Calculated properties

Task: estimate the HSE result for interstitial O near the interface of amorphous SiO2 on amorphous InGaZnO4 (model 2) (1.1 Å into the amorphous InGaZnO4 from interface 2, bonded to 2 In + 1 Zn at charge +2, bonded to 2 In + 1 Zn at charge -2) (remark: one site in one model; the glass itself may hold the carrier; the defect moves or rebonds away from this site; this method missed its lab check).
Answer: ε(+2/+1) − E_VBM, a-InGaZnO4 0.43 eV, Ec − E(+2/+1), amorphous InGaZnO4 2.19 eV, ε(+2/+1) − E_VBM, a-SiO2 1.16 eV and Ec − E(+2/+1), amorphous SiO2 6.31 eV